Relaxed structures from a DFT study of these cases:
- rutile TiO2 with 1 In for Ti and 1 Ta for Ti in 16 formula units; lowest arrangement found, stress-free
- anatase TiO2 with 1 In for Ti and 1 Ta for Ti in 16 formula units; lowest arrangement found, stress-free
- α-PbO2-type TiO2 with 1 In for Ti and 1 Ta for Ti in 16 formula units; lowest arrangement found, stress-free

They can include metastable forms, forms that only their symmetry keeps from distorting, and reference structures, such as a clean host or a free molecule. Many lattices were held, and may come from another functional. Learned potentials proposed many of the starting structures, and made any amorphous part.

A crystal, started in the rutile structure (InTaTi14O32), loosely relaxed in PBEsol with the lattice free:
{"group": "Fmm2", "cell": {"a": 13.076, "b": 13.088, "c": 11.892}, "sites": [["In", "4a", 0, 0, 0.0001], ["O", "8c", 0, 0.0974, 0.6261], ["O", "8c", 0, 0.0983, 0.3811], ["O", "8c", 0, 0.1025, 0.8634], ["O", "8c", 0, 0.1041, 0.1378], ["O", "8d", 0.1501, 0, 0.502], ["O", "8d", 0.1524, 0, 0.7535], ["O", "8d", 0.1531, 0, 0.2516], ["O", "8d", 0.1607, 0, 0.0025], ["O", "16e", 0.0976, 0.2477, 0.0017], ["O", "16e", 0.0987, 0.2494, 0.2517], ["O", "16e", 0.248, 0.1522, 0.6269], ["O", "16e", 0.249, 0.1522, 0.3773], ["Ta", "4a", 0, 0, 0.2569], ["Ti", "4a", 0, 0, 0.5068], ["Ti", "4a", 0, 0, 0.7491], ["Ti", "8b", 0.25, 0.25, 0.244], ["Ti", "8b", 0.25, 0.25, 0.4941], ["Ti", "8c", 0, 0.2456, 0.868], ["Ti", "8c", 0, 0.2499, 0.1188], ["Ti", "8d", 0.2446, 0, 0.6222], ["Ti", "8d", 0.2481, 0, 0.8741]]}

A crystal, started in the rutile structure (InTaTi14O32), loosely relaxed in PBEsol with the lattice free:
{"group": "Fmm2", "cell": {"a": 13.078, "b": 13.09, "c": 11.887}, "sites": [["In", "4a", 0, 0, 0.2518], ["O", "8c", 0, 0.0983, 0.6265], ["O", "8c", 0, 0.0985, 0.8771], ["O", "8c", 0, 0.1024, 0.1139], ["O", "8c", 0, 0.103, 0.3898], ["O", "8d", 0.1514, 0, 0.7523], ["O", "8d", 0.1529, 0, 0.0029], ["O", "8d", 0.1529, 0, 0.5014], ["O", "8d", 0.1599, 0, 0.2519], ["O", "16e", 0.0973, 0.2478, 0.2516], ["O", "16e", 0.0987, 0.2499, 0.5017], ["O", "16e", 0.2489, 0.1523, 0.8768], ["O", "16e", 0.2489, 0.1523, 0.6274], ["Ta", "4a", 0, 0, 0.7511], ["Ti", "4a", 0, 0, 0.0017], ["Ti", "4a", 0, 0, 0.5009], ["Ti", "8b", 0.25, 0.25, 0.2447], ["Ti", "8b", 0.25, 0.25, 0.4947], ["Ti", "8c", 0, 0.2462, 0.1185], ["Ti", "8c", 0, 0.2466, 0.3704], ["Ti", "8d", 0.2482, 0, 0.1242], ["Ti", "8d", 0.2483, 0, 0.3772]]}

A crystal, started in the rutile structure (1 In, 32 O, 1 Ta and 14 Ti atoms), loosely relaxed in PBEsol with the lattice free:
48
Lattice="4.6283 4.6274 5.9426 4.6281 4.6283 -5.9431 -4.6215 4.6215 -5.9432" pbc="T T T"
O 0.89 8.352 -10.434
O -1.394 7.825 -8.904
Ti 0.028 9.241 -8.864
O 1.431 10.65 -8.921
Ti 2.342 11.529 -7.483
Ti -2.287 6.901 -7.375
Ti 2.305 6.941 -7.427
O 0.914 8.331 -7.443
O 1.402 6.039 -5.972
O -1.408 7.815 -5.955
O 3.211 7.835 -5.972
O 1.419 10.639 -5.973
Ti 4.617 4.654 -5.894
Ti -0.006 9.222 -5.894
Ti 2.304 6.937 -4.556
O 0.903 3.714 -4.468
O -0.929 5.545 -4.469
O 3.72 5.521 -4.453
Ti -2.28 6.897 -4.456
O 5.543 8.327 -4.467
O 0.892 8.353 -4.456
O 3.716 10.153 -4.469
Ta 2.326 11.546 -4.46
O 1.342 5.981 -3.136
O 3.269 7.89 -3.133
O -1.421 3.215 -2.971
Ti 0.033 4.676 -2.962
Ti 4.623 9.149 -2.976
O 6.035 10.659 -2.97
O 0.919 3.742 -1.505
O -0.888 5.548 -1.494
O 3.793 5.452 -1.494
In 2.304 6.938 -1.496
O 5.501 8.324 -1.488
O 0.818 8.424 -1.494
O 3.695 10.131 -1.501
O 1.396 1.429 -0.011
Ti 0.099 4.622 -0.002
O 7.825 7.859 -0.029
Ti 4.559 9.202 -0.017
O 1.354 5.974 0.138
O 3.261 7.9 0.139
O 3.722 5.524 1.453
Ti 2.303 6.935 1.578
O 3.185 3.22 2.964
Ti 4.58 4.638 3.023
O 6.009 6.046 2.982
O 3.698 5.545 4.444

A crystal, started in the rutile structure (InTaTi14O32), relaxed in PBEsol with the lattice free:
{"group": "Cm", "cell": {"a": 11.886, "b": 13.093, "c": 8.835, "beta": 132.25}, "sites": [["In", "2a", 0.3743, 0.5, 0.9959], ["O", "2a", 0.0988, 0.5, 0.1958], ["O", "2a", 0.1147, 0, 0.2015], ["O", "2a", 0.1341, 0.5, 0.7919], ["O", "2a", 0.1564, 0, 0.8041], ["O", "2a", 0.3426, 0.5, 0.2056], ["O", "2a", 0.3496, 0, 0.1939], ["O", "2a", 0.4035, 0, 0.805], ["O", "2a", 0.4101, 0.5, 0.7909], ["O", "4b", 0.0987, 0.2487, 0.6934], ["O", "4b", 0.1223, 0.0983, 0.4944], ["O", "4b", 0.1251, 0.1525, 0.9981], ["O", "4b", 0.1287, 0.4031, 0.5042], ["O", "4b", 0.1288, 0.3476, 0.9999], ["O", "4b", 0.1539, 0.2517, 0.3047], ["O", "4b", 0.3483, 0.2484, 0.6933], ["O", "4b", 0.3759, 0.3392, 0.9985], ["O", "4b", 0.3762, 0.4017, 0.4992], ["O", "4b", 0.3767, 0.0993, 0.4988], ["O", "4b", 0.3774, 0.1499, 0.9996], ["O", "4b", 0.4043, 0.2482, 0.3046], ["Ta", "2a", 0.2497, 0, 0.4979], ["Ti", "2a", 0.0092, 0.5, 0.5121], ["Ti", "2a", 0.125, 0.5, 0.0078], ["Ti", "2a", 0.1306, 0, 0.9945], ["Ti", "2a", 0.2539, 0.5, 0.5084], ["Ti", "2a", 0.3775, 0, 0.0072], ["Ti", "2a", 0.4906, 0.5, 0.4923], ["Ti", "4b", 0.1177, 0.2516, 0.4987], ["Ti", "4b", 0.2452, 0.2487, 0.9987], ["Ti", "4b", 0.3684, 0.2518, 0.4989], ["Ti", "4b", 0.4956, 0.2476, 0.9987]]}

A crystal, started in the rutile structure (InTaTi14O32), relaxed in r2SCAN+rVV10 with the lattice free:
{"group": "Cm", "cell": {"a": 11.918, "b": 13.067, "c": 8.833, "beta": 132.4}, "sites": [["In", "2a", 0.3734, 0.5, 0.9954], ["O", "2a", 0.098, 0.5, 0.196], ["O", "2a", 0.1132, 0, 0.2013], ["O", "2a", 0.1336, 0.5, 0.7918], ["O", "2a", 0.155, 0, 0.8036], ["O", "2a", 0.3422, 0.5, 0.2055], ["O", "2a", 0.3491, 0, 0.1947], ["O", "2a", 0.4024, 0, 0.805], ["O", "2a", 0.4091, 0.5, 0.7911], ["O", "4b", 0.0977, 0.2485, 0.6932], ["O", "4b", 0.1217, 0.0982, 0.4942], ["O", "4b", 0.124, 0.1525, 0.9983], ["O", "4b", 0.1276, 0.3476, 0], ["O", "4b", 0.1282, 0.403, 0.5045], ["O", "4b", 0.1533, 0.2516, 0.3052], ["O", "4b", 0.3473, 0.2484, 0.693], ["O", "4b", 0.3752, 0.3393, 0.9985], ["O", "4b", 0.3754, 0.4017, 0.499], ["O", "4b", 0.376, 0.0994, 0.499], ["O", "4b", 0.3762, 0.15, 0.9997], ["O", "4b", 0.4037, 0.2483, 0.305], ["Ta", "2a", 0.2498, 0, 0.4976], ["Ti", "2a", 0.0086, 0.5, 0.5103], ["Ti", "2a", 0.1249, 0.5, 0.007], ["Ti", "2a", 0.1295, 0, 0.9942], ["Ti", "2a", 0.2544, 0.5, 0.5078], ["Ti", "2a", 0.3779, 0, 0.0077], ["Ti", "2a", 0.4918, 0.5, 0.4931], ["Ti", "4b", 0.1211, 0.2518, 0.4988], ["Ti", "4b", 0.2487, 0.2484, 0.9989], ["Ti", "4b", 0.3718, 0.2519, 0.4991], ["Ti", "4b", 0.4989, 0.2482, 0.9989]]}

A crystal, started in the rutile structure (InTaTi14O32), relaxed in LDA with the lattice free:
{"group": "Cm", "cell": {"a": 11.791, "b": 12.976, "c": 8.756, "beta": 132.29}, "sites": [["In", "2a", 0.3723, 0.5, 0.9944], ["O", "2a", 0.0978, 0.5, 0.1969], ["O", "2a", 0.1128, 0, 0.2009], ["O", "2a", 0.1318, 0.5, 0.7911], ["O", "2a", 0.1548, 0, 0.8033], ["O", "2a", 0.3419, 0.5, 0.2062], ["O", "2a", 0.3488, 0, 0.1956], ["O", "2a", 0.4021, 0, 0.8058], ["O", "2a", 0.4088, 0.5, 0.7904], ["O", "4b", 0.0974, 0.2484, 0.6935], ["O", "4b", 0.121, 0.0985, 0.4945], ["O", "4b", 0.1231, 0.1524, 0.9982], ["O", "4b", 0.1272, 0.3476, 0.0002], ["O", "4b", 0.1279, 0.4028, 0.5043], ["O", "4b", 0.1527, 0.2515, 0.305], ["O", "4b", 0.3469, 0.2481, 0.6932], ["O", "4b", 0.3746, 0.3395, 0.9983], ["O", "4b", 0.3749, 0.4015, 0.4989], ["O", "4b", 0.3758, 0.1499, 0], ["O", "4b", 0.3761, 0.0997, 0.4988], ["O", "4b", 0.4032, 0.2482, 0.3048], ["Ta", "2a", 0.2499, 0, 0.4979], ["Ti", "2a", 0.0077, 0.5, 0.508], ["Ti", "2a", 0.1249, 0.5, 0.0065], ["Ti", "2a", 0.1287, 0, 0.9935], ["Ti", "2a", 0.2536, 0.5, 0.5061], ["Ti", "2a", 0.3781, 0, 0.008], ["Ti", "2a", 0.4926, 0.5, 0.4943], ["Ti", "4b", 0.0003, 0.2518, 0.9993], ["Ti", "4b", 0.1242, 0.2518, 0.4992], ["Ti", "4b", 0.2499, 0.2481, 0.9993], ["Ti", "4b", 0.3748, 0.252, 0.4992]]}

A crystal, started in the columbite structure (1 In, 32 O, 1 Ta and 14 Ti atoms), loosely relaxed in PBEsol with the lattice free:
48
Lattice="4.5705 5.5408 0.0115 4.5769 -5.5461 0.0035 -0.0162 -0.0072 -9.8308" pbc="T T T"
O 3.308 -3.47 -9.447
O 3.507 -0.695 -9.438
O 8.106 -0.667 -9.432
O 3.298 2.087 -9.444
Ti 6.84 -1.798 -8.663
Ti 4.593 0.979 -8.686
Ti 4.523 -4.603 -8.611
Ti 2.257 -1.812 -8.586
O 5.679 -0.629 -7.928
O 1.015 -0.663 -7.763
O 5.762 2.084 -7.781
O 5.762 -3.417 -7.744
O 3.499 0.686 -7.058
O 3.208 -2.226 -7.049
O 8.088 0.626 -6.958
O 3.303 3.428 -6.974
Ti 6.858 1.801 -6.163
In 4.582 -0.964 -6.144
Ta 2.278 1.809 -6.112
Ti 4.549 4.553 -6.128
O 1.014 0.617 -5.303
O 5.795 3.444 -5.303
O 5.915 -2.217 -5.197
O 5.648 0.72 -5.233
O 3.344 -3.416 -4.53
O 8.096 -0.666 -4.488
O 3.378 2.095 -4.486
O 3.441 -0.611 -4.383
Ti 2.266 -1.794 -3.698
Ti 4.526 -4.56 -3.647
Ti 6.882 -1.788 -3.609
Ti 4.613 0.953 -3.619
O 5.819 -3.467 -2.832
O 1.02 -0.667 -2.843
O 5.611 -0.673 -2.84
O 5.818 2.102 -2.824
O 3.324 -2.132 -2.051
O 8.092 0.645 -2.053
O 3.532 0.64 -2.014
O 3.339 3.403 -2.026
Ti 4.534 -1.01 -1.217
Ti 2.277 1.767 -1.226
Ti 6.864 1.803 -1.22
Ti 4.603 4.545 -1.221
O 5.811 -2.134 -0.417
O 1.037 0.639 -0.383
O 5.619 0.648 -0.438
O 5.802 3.398 -0.398

A crystal, started in the columbite structure (InTaTi14O32), loosely relaxed in PBEsol with the lattice free:
{"group": "C2", "cell": {"a": 9.149, "b": 11.081, "c": 9.837, "beta": 90.31}, "sites": [["In", "2b", 0, 0.5851, 0.5], ["O", "4c", 0.1125, 0.0584, 0.1644], ["O", "4c", 0.1127, 0.4399, 0.9189], ["O", "4c", 0.1133, 0.941, 0.4156], ["O", "4c", 0.114, 0.9397, 0.9152], ["O", "4c", 0.1144, 0.0572, 0.6677], ["O", "4c", 0.1146, 0.5602, 0.1647], ["O", "4c", 0.1193, 0.4334, 0.4088], ["O", "4c", 0.1212, 0.554, 0.6813], ["O", "4c", 0.1307, 0.3094, 0.6651], ["O", "4c", 0.132, 0.8066, 0.6644], ["O", "4c", 0.1343, 0.1921, 0.9173], ["O", "4c", 0.1349, 0.6906, 0.9177], ["O", "4c", 0.1371, 0.3092, 0.1634], ["O", "4c", 0.1375, 0.8098, 0.1636], ["O", "4c", 0.1381, 0.1894, 0.4135], ["O", "4c", 0.1484, 0.6988, 0.4069], ["Ta", "2b", 0, 0.0859, 0.5], ["Ti", "2a", 0, 0.0895, 0], ["Ti", "2a", 0, 0.587, 0], ["Ti", "4c", 0.0009, 0.4095, 0.2481], ["Ti", "4c", 0.0024, 0.9086, 0.755], ["Ti", "4c", 0.2468, 0.3382, 0.0004], ["Ti", "4c", 0.2469, 0.6645, 0.2467], ["Ti", "4c", 0.2471, 0.6604, 0.7562], ["Ti", "4c", 0.2485, 0.8353, 0.4978]]}

A crystal, started in the columbite structure (InTaTi14O32), loosely relaxed in PBEsol with the lattice free:
{"group": "C2", "cell": {"a": 9.145, "b": 11.083, "c": 9.838, "beta": 90.41}, "sites": [["In", "2a", 0, 0.4138, 0], ["O", "4c", 0.1121, 0.9408, 0.6646], ["O", "4c", 0.1125, 0.5587, 0.4188], ["O", "4c", 0.1125, 0.9419, 0.1664], ["O", "4c", 0.1136, 0.0583, 0.9153], ["O", "4c", 0.1145, 0.0595, 0.4145], ["O", "4c", 0.1175, 0.4399, 0.6659], ["O", "4c", 0.1187, 0.5659, 0.9101], ["O", "4c", 0.1213, 0.4453, 0.1818], ["O", "4c", 0.132, 0.691, 0.1672], ["O", "4c", 0.1336, 0.1928, 0.1632], ["O", "4c", 0.1345, 0.8076, 0.4175], ["O", "4c", 0.1353, 0.812, 0.9159], ["O", "4c", 0.136, 0.69, 0.6639], ["O", "4c", 0.136, 0.1887, 0.6618], ["O", "4c", 0.1376, 0.307, 0.4151], ["O", "4c", 0.1477, 0.3, 0.9064], ["Ta", "2b", 0, 0.4116, 0.5], ["Ti", "2a", 0, 0.914, 0], ["Ti", "2b", 0, 0.9107, 0.5], ["Ti", "4c", 0.0007, 0.0898, 0.2509], ["Ti", "4c", 0.0032, 0.5912, 0.752], ["Ti", "4c", 0.2433, 0.8349, 0.2484], ["Ti", "4c", 0.245, 0.8391, 0.7537], ["Ti", "4c", 0.2451, 0.1643, 0.9972], ["Ti", "4c", 0.2496, 0.6614, 0.5005]]}

A crystal, started in the columbite structure (1 In, 32 O, 1 Ta and 14 Ti atoms), loosely relaxed in PBEsol with the lattice free:
48
Lattice="4.5752 5.543 0.0123 4.5667 -5.5359 0.0093 -0.0233 -0.0028 -9.8414" pbc="T T T"
O 8.074 -0.629 -9.46
O 3.343 -3.377 -9.404
O 3.502 -0.64 -9.39
O 3.307 2.14 -9.415
Ti 4.606 -4.562 -8.57
Ti 6.844 -1.755 -8.626
Ti 4.517 1.023 -8.551
Ti 2.277 -1.749 -8.545
O 5.779 -3.384 -7.78
O 1.015 -0.622 -7.764
O 5.585 -0.636 -7.808
O 5.797 2.144 -7.782
O 3.304 -2.087 -6.986
O 3.499 0.699 -6.973
O 8.098 0.673 -6.973
O 3.305 3.474 -6.999
Ti 4.584 -0.969 -6.186
Ti 6.852 1.804 -6.147
Ti 2.267 1.853 -6.144
Ti 4.519 4.576 -6.123
O 5.668 0.624 -5.461
O 5.764 -2.077 -5.313
O 1.027 0.672 -5.331
O 5.775 3.427 -5.3
O 3.474 -0.705 -4.595
O 3.213 2.244 -4.599
O 3.309 -3.432 -4.516
O 8.09 -0.618 -4.498
Ti 4.601 -4.535 -3.733
Ti 2.253 -1.78 -3.731
Ti 6.856 -1.789 -3.68
In 4.543 0.953 -3.689
O 1.046 -0.63 -2.868
O 5.811 -3.428 -2.845
O 5.651 -0.695 -2.762
O 5.887 2.245 -2.778
O 3.357 3.428 -2.069
O 3.358 -2.092 -2.042
O 8.129 0.657 -2.045
O 3.462 0.627 -1.89
Ti 4.555 -0.97 -1.175
Ti 2.273 1.81 -1.214
Ta 6.885 1.832 -1.185
Ti 4.586 4.569 -1.239
O 5.817 -2.08 -0.37
O 1.033 0.675 -0.382
O 5.61 0.679 -0.36
O 5.838 3.466 -0.361

A crystal, started in the columbite structure (1 In, 32 O, 1 Ta and 14 Ti atoms), loosely relaxed in PBEsol with the lattice free:
48
Lattice="4.5787 5.5447 0.0161 4.569 -5.5367 0.0172 -0.0359 0.0009 -9.8349" pbc="T T T"
O 3.301 -3.45 -9.428
O 3.484 -0.672 -9.415
O 8.091 -0.647 -9.424
O 3.29 2.115 -9.443
Ti 4.548 -4.573 -8.565
Ti 2.204 -1.793 -8.601
Ti 6.874 -1.775 -8.579
Ti 4.544 1.008 -8.623
O 5.668 -0.592 -7.933
O 0.996 -0.641 -7.77
O 5.752 2.119 -7.766
O 5.755 -3.393 -7.731
O 3.186 -2.211 -7.051
O 3.47 0.736 -7.029
O 3.308 3.462 -6.965
O 8.082 0.653 -6.938
In 4.567 -0.96 -6.175
Ti 2.222 1.816 -6.153
Ti 6.881 1.851 -6.168
Ti 4.549 4.565 -6.099
O 1.025 0.645 -5.314
O 5.799 3.453 -5.265
O 5.902 -2.207 -5.206
O 5.657 0.712 -5.236
O 3.335 -3.402 -4.525
O 8.098 -0.643 -4.471
O 3.344 2.12 -4.503
O 3.463 -0.607 -4.375
Ti 4.558 -4.542 -3.679
Ti 2.27 -1.792 -3.659
Ti 6.851 -1.801 -3.657
Ta 4.575 0.982 -3.613
O 5.815 -3.446 -2.812
O 1.033 -0.658 -2.844
O 5.607 -0.661 -2.823
O 5.847 2.138 -2.796
O 3.357 3.407 -2.05
O 3.341 -2.111 -2.029
O 3.511 0.648 -1.991
O 8.108 0.664 -2.037
Ti 2.232 1.819 -1.183
Ti 4.573 4.55 -1.229
Ti 4.547 -1.011 -1.148
Ti 6.907 1.788 -1.146
O 5.824 -2.126 -0.389
O 1.045 0.654 -0.373
O 5.612 0.666 -0.421
O 5.815 3.416 -0.392

A crystal, started in the columbite structure (1 In, 32 O, 1 Ta and 14 Ti atoms), relaxed in PBEsol with the lattice free:
48
Lattice="4.5748 5.5408 0.0161 4.5683 -5.5354 0.018 -0.0368 0.0017 -9.8395" pbc="T T T"
O 3.289 2.053 -9.451
O 3.304 -3.479 -9.432
O 3.537 -0.693 -9.426
O 8.071 -0.723 -9.401
Ti 4.555 -4.592 -8.614
Ti 2.301 -1.838 -8.586
Ti 6.827 -1.849 -8.583
Ta 4.565 0.935 -8.555
O 1.11 -0.656 -7.925
O 5.761 -3.483 -7.752
O 5.587 -0.686 -7.748
O 5.802 2.113 -7.702
O 3.229 3.263 -7.067
O 8.054 0.681 -7.004
O 3.336 -2.131 -6.947
O 3.504 0.585 -6.931
Ti 4.55 -1.038 -6.057
Ti 2.244 1.802 -6.128
In 4.578 4.53 -6.137
Ti 6.899 1.762 -6.021
O 5.829 -2.147 -5.278
O 5.618 0.598 -5.285
O 1.087 0.666 -5.23
O 5.938 3.282 -5.193
O 3.384 -3.491 -4.467
O 3.549 -0.699 -4.469
O 3.358 2.091 -4.513
O 8.046 -0.655 -4.336
Ti 4.58 0.948 -3.668
Ti 4.59 -4.627 -3.611
Ti 2.278 -1.854 -3.65
Ti 6.891 -1.841 -3.631
O 5.826 -3.48 -2.809
O 1.058 -0.723 -2.825
O 5.618 -0.706 -2.82
O 5.837 2.045 -2.801
O 3.354 -2.188 -2.016
O 3.55 0.606 -2.043
O 8.123 0.606 -1.978
O 3.348 3.37 -2.024
Ti 2.274 1.729 -1.253
Ti 4.608 -1.049 -1.246
Ti 6.909 1.767 -1.207
Ti 4.59 4.485 -1.175
O 5.811 -2.175 -0.385
O 1.054 0.605 -0.422
O 5.654 0.6 -0.355
O 5.832 3.365 -0.359

A crystal, started in the columbite structure (1 In, 32 O, 1 Ta and 14 Ti atoms), loosely relaxed in r2SCAN+rVV10 with the lattice free:
48
Lattice="4.5709 5.5388 0.0162 4.566 -5.5348 0.0174 -0.0362 0.0011 -9.8495" pbc="T T T"
O 3.29 2.054 -9.463
O 3.306 -3.475 -9.441
O 3.532 -0.689 -9.436
O 8.064 -0.721 -9.412
Ti 4.55 -4.596 -8.618
Ti 6.82 -1.85 -8.59
Ti 2.298 -1.834 -8.595
Ta 4.561 0.938 -8.565
O 1.112 -0.654 -7.923
O 5.752 -3.479 -7.759
O 5.586 -0.682 -7.755
O 5.793 2.115 -7.708
O 3.23 3.257 -7.079
O 3.337 -2.137 -6.954
O 8.047 0.669 -7.008
O 3.5 0.582 -6.944
Ti 4.548 -1.038 -6.064
Ti 2.242 1.798 -6.134
In 4.574 4.519 -6.142
Ti 6.898 1.76 -6.03
O 5.823 -2.151 -5.283
O 5.619 0.594 -5.289
O 1.09 0.657 -5.239
O 5.928 3.276 -5.193
O 3.389 -3.486 -4.475
O 3.545 -0.695 -4.477
O 3.361 2.097 -4.522
O 8.039 -0.652 -4.348
Ti 2.278 -1.854 -3.655
Ti 4.579 0.95 -3.671
Ti 4.59 -4.629 -3.62
Ti 6.887 -1.837 -3.635
O 5.82 -3.476 -2.813
O 1.061 -0.719 -2.826
O 5.618 -0.702 -2.82
O 5.832 2.048 -2.801
O 3.355 -2.191 -2.019
O 3.543 0.602 -2.048
O 8.115 0.602 -1.984
O 3.348 3.365 -2.028
Ti 2.27 1.727 -1.255
Ti 4.604 -1.049 -1.246
Ti 6.908 1.763 -1.207
Ti 4.587 4.483 -1.176
O 5.804 -2.178 -0.384
O 1.056 0.601 -0.42
O 5.652 0.596 -0.351
O 5.824 3.359 -0.355

A crystal, started in the columbite structure (1 In, 32 O, 1 Ta and 14 Ti atoms), loosely relaxed in LDA with the lattice free:
48
Lattice="4.54 5.4855 0.0177 4.5333 -5.48 0.0201 -0.0407 0.0021 -9.7695" pbc="T T T"
O 3.274 -3.441 -9.362
O 3.507 -0.684 -9.356
O 3.254 2.039 -9.388
O 8.006 -0.71 -9.329
Ti 4.517 -4.554 -8.552
Ti 2.283 -1.827 -8.523
Ti 6.767 -1.836 -8.52
Ta 4.523 0.932 -8.49
O 1.097 -0.645 -7.869
O 5.716 -3.443 -7.695
O 5.541 -0.678 -7.688
O 5.762 2.096 -7.639
O 7.99 0.669 -6.952
O 3.213 3.221 -7.021
O 3.308 -2.116 -6.894
O 3.472 0.57 -6.876
Ti 2.222 1.786 -6.084
In 4.541 4.483 -6.093
Ti 4.514 -1.022 -6.012
Ti 6.85 1.749 -5.976
O 5.786 -2.126 -5.24
O 5.572 0.589 -5.248
O 1.076 0.655 -5.191
O 5.886 3.249 -5.154
O 3.329 2.073 -4.48
O 3.355 -3.447 -4.43
O 3.52 -0.687 -4.432
O 7.984 -0.643 -4.304
Ti 4.551 -4.589 -3.581
Ti 2.262 -1.841 -3.622
Ti 6.835 -1.83 -3.605
Ti 4.545 0.934 -3.641
O 5.779 -3.438 -2.791
O 1.048 -0.712 -2.803
O 5.574 -0.693 -2.803
O 5.792 2.029 -2.778
O 3.327 -2.166 -1.998
O 3.524 0.598 -2.024
O 8.061 0.595 -1.958
O 3.32 3.334 -2.009
Ti 4.571 -1.027 -1.236
Ti 2.254 1.721 -1.247
Ti 6.853 1.757 -1.193
Ti 4.554 4.447 -1.165
O 5.768 -2.155 -0.381
O 1.044 0.595 -0.421
O 5.61 0.589 -0.351
O 5.786 3.326 -0.35
